## orthorhombic Er1 P1 Pd1 (space group Pnma)
r2SCAN meta-GGA results
44 component of the elastic stiffness tensor in Voigt notation: 74.7 GPa
55 component of the elastic stiffness tensor in Voigt notation: 63.9 GPa
66 component of the elastic stiffness tensor in Voigt notation: 83.7 GPa

## orthorhombic Hf2 N1 Sn1 Zr1 (space group Cmcm)
r2SCAN meta-GGA results
11 component of the elastic stiffness tensor in Voigt notation: 205 GPa
12 component of the elastic stiffness tensor in Voigt notation: 128 GPa
13 component of the elastic stiffness tensor in Voigt notation: 150 GPa
22 component of the elastic stiffness tensor in Voigt notation: 192 GPa
23 component of the elastic stiffness tensor in Voigt notation: 105 GPa
33 component of the elastic stiffness tensor in Voigt notation: 241 GPa

## monoclinic Cr2 Se4 Ti1 (space group C2/m)
r2SCAN meta-GGA results
46 component of the elastic stiffness tensor in Voigt notation: 5.1 GPa

## RhF4 (space group P21/c)
r2SCAN+rVV10 results
44 component of the elastic stiffness tensor in Voigt notation: 56.3 GPa
55 component of the elastic stiffness tensor in Voigt notation: 29.3 GPa
66 component of the elastic stiffness tensor in Voigt notation: 18.2 GPa
15 component of the elastic stiffness tensor in Voigt notation: -7.3 GPa
25 component of the elastic stiffness tensor in Voigt notation: -21.8 GPa
35 component of the elastic stiffness tensor in Voigt notation: -29.0 GPa

## orthorhombic Sb4 Sn5 Te1 (space group Immm)
r2SCAN+rVV10 results
11 component of the elastic stiffness tensor in Voigt notation: 95.9 GPa
12 component of the elastic stiffness tensor in Voigt notation: 16.5 GPa
13 component of the elastic stiffness tensor in Voigt notation: 59.3 GPa
22 component of the elastic stiffness tensor in Voigt notation: 143 GPa
23 component of the elastic stiffness tensor in Voigt notation: 20.5 GPa
33 component of the elastic stiffness tensor in Voigt notation: 93.3 GPa

## monoclinic Cd2 Cs1 Pb2 Rb3 (space group Pm)
r2SCAN meta-GGA results
46 component of the elastic stiffness tensor in Voigt notation: 3.1 GPa

## Ca3Mg7Ag4 (space group C2/m)
r2SCAN meta-GGA results
11 component of the elastic stiffness tensor in Voigt notation: 63.7 GPa
12 component of the elastic stiffness tensor in Voigt notation: 38.8 GPa
13 component of the elastic stiffness tensor in Voigt notation: 22.6 GPa
22 component of the elastic stiffness tensor in Voigt notation: 52.4 GPa
23 component of the elastic stiffness tensor in Voigt notation: 44.5 GPa
33 component of the elastic stiffness tensor in Voigt notation: 59.9 GPa

## monoclinic Ga1 In3 N4 (space group Cm)
r2SCAN meta-GGA results
11 component of the elastic stiffness tensor in Voigt notation: 246 GPa
12 component of the elastic stiffness tensor in Voigt notation: 96.8 GPa
13 component of the elastic stiffness tensor in Voigt notation: 110 GPa
22 component of the elastic stiffness tensor in Voigt notation: 239 GPa
23 component of the elastic stiffness tensor in Voigt notation: 107 GPa
33 component of the elastic stiffness tensor in Voigt notation: 235 GPa

## tetragonal Ag2 As1 Cu1 S4 (space group I$\bar{4}$)
r2SCAN meta-GGA results
11 component of the elastic stiffness tensor in Voigt notation: 83.9 GPa
12 component of the elastic stiffness tensor in Voigt notation: 60.3 GPa
13 component of the elastic stiffness tensor in Voigt notation: 56.2 GPa
33 component of the elastic stiffness tensor in Voigt notation: 71.3 GPa
44 component of the elastic stiffness tensor in Voigt notation: 17.3 GPa
66 component of the elastic stiffness tensor in Voigt notation: 27.0 GPa

## tetragonal Ge1 P2 Sr1 (space group I$\bar{4}$2d)
r2SCAN meta-GGA results
11 component of the elastic stiffness tensor in Voigt notation: 127 GPa
12 component of the elastic stiffness tensor in Voigt notation: 50.8 GPa
13 component of the elastic stiffness tensor in Voigt notation: 34.1 GPa
33 component of the elastic stiffness tensor in Voigt notation: 49.1 GPa
44 component of the elastic stiffness tensor in Voigt notation: 21.3 GPa
66 component of the elastic stiffness tensor in Voigt notation: 0.6 GPa

## monoclinic Pd4 Pt1 Y1 (space group C2/m)
r2SCAN meta-GGA results
46 component of the elastic stiffness tensor in Voigt notation: -22.1 GPa

## orthorhombic Ga1 K2 Na1 P2 (space group Ibam)
r2SCAN+rVV10 results
44 component of the elastic stiffness tensor in Voigt notation: 12.5 GPa
55 component of the elastic stiffness tensor in Voigt notation: 27.5 GPa
66 component of the elastic stiffness tensor in Voigt notation: 15.0 GPa

## tetragonal Al1 Au2 Mg1 Sr1 (space group I$\bar{4}$m2)
r2SCAN meta-GGA results
11 component of the elastic stiffness tensor in Voigt notation: 82.2 GPa
12 component of the elastic stiffness tensor in Voigt notation: 58.0 GPa
13 component of the elastic stiffness tensor in Voigt notation: 57.9 GPa
33 component of the elastic stiffness tensor in Voigt notation: 95.6 GPa
44 component of the elastic stiffness tensor in Voigt notation: 29.6 GPa
66 component of the elastic stiffness tensor in Voigt notation: 22.1 GPa

## monoclinic La2 O6 Se1 (space group C2/c)
r2SCAN meta-GGA results
11 component of the elastic stiffness tensor in Voigt notation: 148 GPa
12 component of the elastic stiffness tensor in Voigt notation: 94.9 GPa
13 component of the elastic stiffness tensor in Voigt notation: 81.1 GPa
22 component of the elastic stiffness tensor in Voigt notation: 156 GPa
23 component of the elastic stiffness tensor in Voigt notation: 82.7 GPa
33 component of the elastic stiffness tensor in Voigt notation: 164 GPa

## orthorhombic Al1 La3 Si2 (space group Pnma)
r2SCAN meta-GGA results
44 component of the elastic stiffness tensor in Voigt notation: 39.5 GPa
55 component of the elastic stiffness tensor in Voigt notation: 31.5 GPa
66 component of the elastic stiffness tensor in Voigt notation: 43.1 GPa

## cubic Al1 O6 Sb1 Sr2 (space group Fm$\bar{3}$m)
r2SCAN meta-GGA results
11 component of the elastic stiffness tensor in Voigt notation: 302 GPa
12 component of the elastic stiffness tensor in Voigt notation: 115 GPa
44 component of the elastic stiffness tensor in Voigt notation: 138 GPa